{"compound": "Sc2Fe3Cu", "space_group": "P63/mmc", "system": "(10-10) surface, 4.2 Å film", "method": "r²SCAN", "surface energy [J/m2]": 1.75}
{"compound": "InTeS(010) slab", "space_group": "Cmcm", "system": "13.8 Å slab", "method": "HSE", "remark": "doubtful: it includes the strain energy of another functional's geometry", "surface energy [J/m2]": 0.60}
{"compound": "Ru4Ni3", "system": "(100) thin film, slab thickness ca. 8 Å, Miller indices {221} referred to the underlying cubic lattice", "method": "GGA-PBEsol", "density of states within about 0.2 eV of the Fermi level [states/eV per atom]": 1.427}
{"compound": "Ti4Ga5Sn", "space_group": "P4/m", "method": "AM05", "density of states within about 0.4 eV of the Fermi level [states/eV per atom]": 0.558}
{"compound": "Zr5Fe4Rh(110) slab", "space_group": "P4/mmm", "system": "6.7 Å slab", "method": "HSE", "theoretical band gap [eV]": 0.00}
{"compound": "WAl5", "space_group": "C2/c", "system": "Ta_W, 1 of 6 replaced", "method": "r²SCAN", "substitution energy [eV]": -0.42}
{"compound": "La2Pd3AlSi4", "space_group": "P-4m2", "system": "neutral Si vacancy (site 1 of 3), 40-atom cell, from the pure elements", "method": "PET-OMAD-S (machine-learned potential)", "formation energy [eV]": 1.19}
{"compound": "CdPo", "space_group": "F-43m", "method": "HSE", "theoretical widest gap near the Fermi level [eV]": 0.260, "theoretical gap between filled and empty levels [eV]": 0.260}
{"compound": "Cu2VSe4", "space_group": "P-42m", "method": "vdW-DF", "density of states within about 0.4 eV of the Fermi level [states/eV per atom]": 0.634}
{"compound": "Ta11W(010) slab", "space_group": "Cmmm", "system": "6.9 Å slab", "method": "r²SCAN", "mean distance to the nearest neighbour [Å]": 2.775, "distance between the film's outermost nuclei [Å]": 4.602, "shortest distance between two atoms [Å]": 2.740}
{"compound": "Cd2Zn2Se3Te", "space_group": "Pm", "system": "I_Se (site 5 of 6), 1 of 12 replaced", "method": "r²SCAN", "lattice constant a [Å]": 7.400, "lattice constant b [Å]": 4.274, "lattice constant c [Å]": 14.13, "mean distance from the doped site to its 4 nearest neighbours [Å]": 2.976, "change in volume per atom [%]": 2.934}
{"compound": "Pb2CdO2I2", "space_group": "C2/m", "system": "2D form, 1 ML", "method": "r2SCAN+rVV10", "remark": "doubtful", "hole mass (harmonic mean over directions) [m_e]": 0.819}
{"compound": "CaMgSc2Zn4", "space_group": "R-3m", "system": "(10-10) surface, 4.1 Å film", "method": "GGA-PBEsol", "density of states within about 0.2 eV of the Fermi level [states/eV per atom]": 1.060}
{"compound": "Cu2HgGeS2Te2(110) slab", "space_group": "Fmm2", "system": "14.5 Å slab", "method": "GGA-PBEsol", "remark": "doubtful: the cells may differ in a second way, such as a distortion that only some of them made, so their differences needn't come from the stated change", "surface energy [J/m2]": 0.42}
{"compound": "Nb12InSb3", "space_group": "Pmmm", "system": "neutral In_Nb (site 5 of 5), pure-element reservoirs, 32-atom supercell", "method": "GGA-PBEsol", "formation energy [eV]": 1.05}
{"compound": "Cs2TlMnCl6(110) slab", "space_group": "Fm-3m", "system": "11.2 Å slab", "method": "r²SCAN", "work function [eV]": 5.61}
{"compound": "rocksalt LaS", "expt.": "band gap = 0 eV (a metal, no gap)", "method": "r2SCAN+D3(BJ)-ATM", "theoretical band gap [eV]": 0.00}
{"compound": "SrAg2RhF8", "space_group": "P2/m", "system": "neutral Ag vacancy, 36-atom cell", "method": "r²SCAN", "largest spin moment on one atom [μB]": 0.540}
{"compound": "Ga3SiCP2N", "space_group": "Pm", "method": "MS-B86bl", "hole mass (harmonic mean over directions) [m_e]": 0.391, "energy of mixing from Ga3SiCN3 and Ga3SiCP3 in the Pm structure [meV/atom]": 81.68}
{"compound": "MgNi6P4", "space_group": "P-6m2", "method": "PBEsol+DMFT", "largest lasting moment of a d shell in the paramagnet [μB]": 0.052, "largest instantaneous moment of a d shell [μB]": 1.009, "mass enhancement of the quasiparticles": 1.219}
{"compound": "FeNi4Al", "space_group": "C2/m", "system": "(100) surface, 15.2 Å film", "method": "GGA-PBEsol", "mean distance to the nearest neighbour [Å]": 2.432, "distance between the film's outermost nuclei [Å]": 13.75, "shortest distance between two atoms [Å]": 2.380}
{"compound": "BaPdP", "space_group": "P-6m2", "system": "neutral Ba-on-Pd antisite, 24-atom cell", "method": "rev-vdW-DF2", "remark": "doubtful", "density of states within about 0.4 eV of the Fermi level [states/eV per atom]": 0.380}
{"compound": "TlNi3O6(010) slab", "space_group": "C2/m", "system": "16.9 Å slab", "method": "r²SCAN", "electron affinity [eV]": 5.55}
{"compound": "Al2S3(100) slab", "space_group": "C2/m", "system": "7.4 Å slab", "method": "LAK", "remark": "doubtful: it includes the strain energy of another functional's geometry", "surface energy [J/m2]": 0.15}